First-principles data

r²SCAN predicts that N on Ge's site next to a vacancy of Ge in diamond-cubic Ge in Fd-3m (in its lowest form at each charge) (remark: the spin is unsure) has a relaxation volume (charge -1, Fermi level at the valence band top) of -33.3 Å³, a relaxation volume (charge -1, Fermi level at the conduction band bottom) of -40.8 Å³, a slope of the formation energy with tensile biaxial strain in the (001) plane (charge -1, Fermi level at the valence band top) of 194 meV/%, a slope of the formation energy with tensile strain under uniaxial stress along [110] (charge -1, Fermi level at the valence band top, minimum over orientations) of 30 meV/% and a slope of the formation energy with tensile strain under uniaxial stress along [110] (charge -1, Fermi level at the valence band top, maximum over orientations) of 160 meV/%. PBEsol on r2SCAN geometries predicts that Cu migration by the vacancy mechanism in Mo3Si in Pm-3n (on Mo's site, paired with a vacancy of Mo, rich limits set by the pure elements or spontaneous vacancies, ignoring other compounds) (remark: the same calculation in r2SCAN missed its lab check; an upper bound; diffusion in real samples may be far faster) has an activation energy of diffusion with equilibrium vacancies (Mo-rich) of 4.03 eV and an activation energy of diffusion with equilibrium vacancies (Si-rich) of 3.53 eV. ωB97M-V//PBE0-D3(BJ) gives the gas-phase reaction Ru(CO)4(PH3) → Ru(CO)3(PH3) + CO (remark: this method missed its lab check) a Gibbs energy of reaction at 700 K and 1 bar of 17 kJ/mol. ωB97M-V/SMD//B3LYP-D4 gives the aqueous cleavage of the Si-H bond of SiH(NH2)2-H (a cluster model of hydrogen-rich nitride or polysilazane) by HF (3 further explicit waters, etchant at 1 mol/L, associative path) (remark: this method missed its lab check) an electronic energy of the product complex relative to the separated reactants of -203.1 kJ/mol. LDA on r2SCAN+rVV10 geometries gives a short-circuited W(110)/wurtzite ZnO(0001)/W(110) capacitor (N = 8 cation layers, bcc W electrodes in-plane strained to the film, one domain) (remark: the same calculation in r2SCAN+rVV10 missed its lab check; an interface reacted; sensitive to the k-mesh; a band edge is near the Fermi level in r2SCAN+rVV10, so carriers may spill into the film; includes any change in the interface's bonding) a change in the electron barrier on polarization switching (pointing away from the electrode minus toward it) of -0.15 eV. HSE06 on r2SCAN geometries predicts that a Ga atom (bonded to 4 O at 1.83 to 1.90 Å) in amorphous In-Ga-Zn oxide (In:Ga:Zn = 1:3:2) (defect-free, quenched sample 6) (remark: such values missed their lab check; a learned potential made the glass) has a quadrupole coupling C_Q of ⁷¹Ga of 13.5 MHz. HSE06 + a hydrogenic model with r2SCAN's band mass predicts that the Be_Al defect in Ga3AlP4 in P-43m (chemically ordered alloy) (remark: not checked against measurements) has a transition level above valence band (0/-1) of 0.08 eV and a transition level below conduction band (0/-1) of 2.21 eV. DD-RSH-CAM predicts that the Ag_i defect in cubic aluminium antimonide (remark: the guest may have taken a host atom's site) has a distance from the Ag atom to its nearest neighbour, Al (charge -1) of 2.54 Å.